DFT results

| Formula | Case | Theory | Remark | Result |
|---|---|---|---|---|
| AlH(CH2CHCH2) adsorbed on Al-terminated NiAl(100) | - | r2SCAN+rVV10//rev-vdW-DF2 | the same calculation in rev-vdW-DF2 missed its lab check; some starts fell apart, so it may be short-lived | E_form (ref. Al(s), CH4(g), H2(g)) 1.54 eV |
| CH3CH2O adsorbed on Ru(0001) already carrying 5.9 CH3 adsorbates per square nanometre | lateral cell area: 1.02 nm² | r2SCAN+rVV10//rev-vdW-DF2 | the same calculation in rev-vdW-DF2 missed its lab check on clean surfaces | E_form (ref. CH4(g), H2O(g), H2(g)) 1.18 eV; ΔΔE_ads vs. clean surface (positive = weaker binding) 0.46 eV |
| CHC(O)CCHC/Ir(100) | - | r2SCAN+rVV10//rev-vdW-DF2 | the same calculation in rev-vdW-DF2 missed its lab check | E_form (ref. CH4(g), H2O(g), H2(g)) 5.53 eV |
| C on Si's site near the interface of SiO2 on 4H-SiC(1-100) | 5.8 Å into the amorphous SiO2 from interface 1, at a site bonded to 4 O, Fermi level at the VBM of 4H-SiC, against graphite and Si | HISS | one site in one model; its depth differs with its charge; not checked against measurements | formation energy, charge state +1 7.48 eV; formation energy, charge state -1 12.27 eV |
| oxygen interstitial (O_i) in a-In-Ga-Zn-O with In:Ga:Zn = 2:3:1 | site hosting a peroxo group at defect charge 0, one O neighboring Ga at 1.97 Å and In at 2.33 and 2.57 Å, its partner In at 2.28 and 2.43 Å, Fermi level at the bottom of the conduction band, with respect to 1/2 O2 | HISS | a learned potential made the glass; not checked against measurements, and a related check on crystals missed; one site in one model | formation energy of the defect in the 0 charge state 1.01 eV; formation energy of the defect in the -2 charge state -2.27 eV |
| Hf(HN(CH3)2)CpN adsorbed on Hf/N-terminated HfN(100) | - | optB88-vdW//rev-vdW-DF2 | the same calculation in rev-vdW-DF2 missed its lab check | formation energy relative to Hf(s), CH4(g), NH3(g) and H2(g) 4.51 eV |
| interstitial O near the orthorhombic Hf0.5Zr0.5O2(100)/amorphous SiO2 interface | 1.0 Å into the amorphous SiO2 from interface 2, bonded to 1 O at charge +2, bonded to 1 Hf + 1 Si at charge -2, Fermi level at the VBM of orthorhombic Hf0.5Zr0.5O2, against O2 molecules | HSE06 | one site in one model; includes a wider rearrangement of the stack; not checked against measurements | formation energy, charge state +1 -1.83 eV |
| OC(O)CHCO/Pt(111) | - | RPBE//rev-vdW-DF2 | the same calculation in rev-vdW-DF2 missed its lab check | E_form (ref. H2O(g), CH4(g), H2(g)) 6.52 eV |
| CH2CHCH adsorbed on Rh(100) | - | optB88-vdW//rev-vdW-DF2 | the same calculation in rev-vdW-DF2 missed its lab check | formation energy with CH4(g) and H2(g) as reference states 1.97 eV |
| CH2N adsorbed on Si-terminated Mo3Si(110) precovered with 17.7 Si per nm² | 1.35 nm² cell | r2SCAN+rVV10//rev-vdW-DF2 | the same calculation in rev-vdW-DF2 missed its lab check on clean surfaces; the surface itself rearranges; the layer rearranges into a higher form than its reference, and a lower one may exist; the search may have missed a lower arrangement of the layer | E_form (ref. CH4(g), NH3(g), H2(g)) 1.07 eV; ΔΔE_ads vs. clean surface (positive = weaker binding) -0.19 eV |
| O vacancy near the Al2O3/As-terminated In0.5Ga0.5As(001) interface | 2.1 Å into the amorphous Al2O3 from interface 2, the lower As-terminated (001) face of In0.5Ga0.5As against Al2O3, at a site bonded to 3 Al, Fermi level at the VBM of In0.5Ga0.5As, against O2 molecules | HISS | one site in one model; not checked against measurements | formation energy, charge state 0 6.21 eV |
| oxygen interstitial (O_i) in a-In-Ga-Zn-O with In:Ga:Zn = 1:4:1 | site that relaxes to a peroxide ion in charge state 0, with one O bonded to Ga at 1.94 Å and In at 2.22 Å and the second O to two Ga at 1.93 and 2.27 Å, EF = E_CBM, μ referenced to ½O2 | HSE06 (relaxed in HSE06) | a learned potential made the glass; not checked against measurements, and a related check on crystals missed; one site in one model; a lower form of another sort isn't counted | formation energy of the defect in the -1 charge state -0.16 eV |
| Ni(CH2CHCH2)Cp adsorbed on Ni-terminated δ-Ni2Si(100) (axes b < a < c) precovered with 3.8 Cl per nm² | 1.05 nm² cell | optB88-vdW//rev-vdW-DF2 | the same calculation in rev-vdW-DF2 missed its lab check on clean surfaces | E_f relative to CpNi(allyl)(g) -2.30 eV; ΔΔE_ads vs. clean surface (positive = weaker binding) 0.81 eV |
| NH adsorbate on the CoAl(110) slab with mixed Al–Co termination and a pre-existing Al adlayer of 14.3 atoms/nm² | lateral cell area: 0.91 nm² | RPBE//rev-vdW-DF2 | the same calculation in rev-vdW-DF2 missed its lab check on clean surfaces | formation energy with NH3(g) and H2(g) as reference states -0.81 eV; ΔΔE_ads vs. clean surface (positive = weaker binding) -0.84 eV |
| oxygen vacancy in amorphous mixed In–Ti oxide, metal ratio In:Ti = 5:1 | mean over sites, EF = Ec, versus ½O2 | HISS | a learned potential made the glass; not checked against measurements; single trapped electrons weren't searched, and may be lower in hybrids; some of its traps are shallow in r2SCAN, and may ionise in a larger cell | formation energy of the defect in the 0 charge state 3.88 eV |
| interstitial H near the interface of GeO2 on Ge(110) | 4.8 Å into the amorphous GeO2 from interface 2, bonded to 1 O at charge +1, bonded to 1 O at charge -1, Fermi level at the VBM of Ge, against H2 molecules | r²SCAN | one site in one model; the H stays a proton, with its electrons on the stack's own atoms; its depth differs with its charge; not checked against measurements | formation energy, charge state -1 1.39 eV |
| N(CH3)2 adsorbed on the Co/Si-terminated CoSi2(110) surface | - | optB88-vdW//rev-vdW-DF2 | the same calculation in rev-vdW-DF2 missed its lab check | E_form (ref. CH4(g), NH3(g), H2(g)) 0.61 eV |
| cyclo[CH(SiI2)CHCHCHCH] adsorbed on Si-terminated HfSi(210) (axes b < c < a) | - | r2SCAN+rVV10//rev-vdW-DF2 | the same calculation in rev-vdW-DF2 missed its lab check | ΔEf [HI(g)/SiH4(g)/CH4(g)/H2(g) reference] 2.29 eV |
| a-In-Ga-O (In:Ga = 1:5) containing an O_i defect | at a site where it rests at charge 0 as a peroxide ion, with O bonded to Ga at 1.87 Å, Ga at 2.12 Å, and O bonded to Ga at 1.89 Å, Fermi level at the conduction band minimum, against ½O2 | DD-PBE0 | a learned potential made the glass; not checked against measurements, and a related check on crystals missed; one site in one model | formation energy of the defect in the 0 charge state 1.23 eV |
| atomic H adsorbate on the Si termination of TaSi2(10-12) after preadsorption of Br to an areal density of 7.9 atoms/nm² | lateral cell area: 1.53 nm² | optB88-vdW//rev-vdW-DF2 | the same calculation in rev-vdW-DF2 missed its lab check on clean surfaces; the surface itself rearranges; the layer has a lower arrangement that the search missed; may include a further rebuilding of the surface | ΔE_form, H2(g) reference -0.18 eV; ΔΔE_ads vs. clean surface (positive = weaker binding) 0.15 eV |
| indium on the aluminum site near the interface of a-Al2O3 on a-In3GaZn2O8 | 0.4 Å into the amorphous In3GaZn2O8 from interface 1, at a site bonded to 5 O, Fermi level at the VBM of amorphous In3GaZn2O8, against tetragonal In and fcc Al | HSE06 | one site in one model; a hybrid's energy for a metal is a doubtful reference; not checked against measurements | formation energy, charge state 0 4.23 eV |
| atomic N on PF3-precovered Mo(110) (3.6 PF3/nm²) | lateral cell area: 1.12 nm² | RPBE//rev-vdW-DF2 | the same calculation in rev-vdW-DF2 missed its lab check on clean surfaces | formation energy with NH3(g) and H2(g) as reference states -0.71 eV; ΔΔE_ads vs. clean surface (positive = weaker binding) -0.12 eV |
| interstitial O in amorphous Ga2O3 | at a site where it rests at charge 0 as a peroxide ion, with O bonded to Ga at 1.95 Å, Ga at 1.97 Å, and O bonded to Ga at 1.91 Å, Ga at 2.03 Å, Fermi level at the conduction band minimum, against ½O2 | HSE06 | a learned potential made the glass; not checked against measurements, and a related check on crystals missed; one site in one model; includes a lasting rearrangement of the glass | formation energy of the defect in the -2 charge state -2.35 eV |
| Al(N(CH3)2)2Cp adsorbed on Al-terminated D023-ZrAl3(110) | - | optB88-vdW//rev-vdW-DF2 | the same calculation in rev-vdW-DF2 missed its lab check | formation energy referenced to the free CpAl(N(CH3)2)2 molecule -3.08 eV; formation energy relative to Al(s), CH4(g), NH3(g) and H2(g) 5.84 eV |
| SiH2Cl adsorbed on Si-terminated IrSi(011) (axes b < a < c) precovered with 2.5 CH2CHCH2 per nm² | lateral cell area: 1.57 nm² | RPBE//rev-vdW-DF2 | the same calculation in rev-vdW-DF2 missed its lab check on clean surfaces | E_form (ref. SiH4(g), HCl(g), H2(g)) -1.39 eV; ΔΔE_ads vs. clean surface (positive = weaker binding) 0.26 eV |
| Al(acac)I adsorbed on Al/Cu-terminated η2-CuAl(001) (axes b < c < a) | acac: acetylacetonate | r2SCAN+rVV10//rev-vdW-DF2 | the same calculation in rev-vdW-DF2 missed its lab check | formation energy with Al(s), CH4(g), H2O(g), HI(g) and H2(g) as reference species 0.73 eV |
| interstitial F in amorphous Ga-Zn oxide (Ga:Zn = 1:2) | at a site where it rests at charge -1 as a fluoride ion, with F bonded to Zn at 2.05 Å, Zn at 2.05 Å, Zn at 2.09 Å, Zn at 2.44 Å, Fermi level at the conduction band minimum, against ½F2 | HSE06 | a learned potential made the glass; not checked against measurements; one site in one model | formation energy of the defect in the -1 charge state -3.52 eV |
| Si vacancy near the interface of a HfO2/SiO2 stack on Si(110) | 4.4 Å into the Si from interface 1, upper (110) face of Si against SiO2, site bonded to 4 Si, EF at the Si VBM, vs. Si | r²SCAN | one site in one model; a nearby site is lower; a lower state of another sort isn't counted; not checked against measurements | formation energy, charge state +1 3.76 eV; formation energy, charge state 0 3.68 eV; formation energy, charge state -2 4.81 eV |
| AlH(CH3) adsorbed on Al-terminated RuAl(100) precovered with 1.9 dmbd per nm² | 1.61 nm² cell, dmbd: 2,3-dimethylbutadiene | optB88-vdW//rev-vdW-DF2 | the same calculation in rev-vdW-DF2 missed its lab check on clean surfaces; the program warned about an electronic state | energy of formation from Al(s) and CH4(g) -0.21 eV |
| an O vacancy near the interface of amorphous SiO2 on monolayer MoS2 | 5.5 Å into the amorphous SiO2 from interface 2, at a site bonded to 2 Si, Fermi level at the VBM of monolayer MoS2, against O2 molecules | r2SCAN+rVV10 | one site in one model; not converged with the cell's size; not checked against measurements | formation energy, charge state +2 7.59 eV |
| SiH2I adsorbed on Si-terminated PtSi(011) (axes b < a < c) precovered with 17.7 Pt per nm² | lateral cell area: 1.58 nm² | r2SCAN+rVV10//rev-vdW-DF2 | the same calculation in rev-vdW-DF2 missed its lab check on clean surfaces; the surface itself rearranges; an adsorbed state may be short-lived | E_form (ref. SiH4(g), HI(g), H2(g)) -2.61 eV; ΔΔE_ads vs. clean surface (positive = weaker binding) -0.62 eV |
| atomic H on the (110) facet of RhAl terminated by both Al and Rh, precovered with 4.0 Al(CH3) per square nanometre | lateral cell area: 1.01 nm² | r2SCAN+rVV10//rev-vdW-DF2 | the same calculation in rev-vdW-DF2 missed its lab check on clean surfaces | ΔE_form, H2(g) reference -0.56 eV; ΔΔE_ads vs. clean surface (positive = weaker binding) 0.05 eV |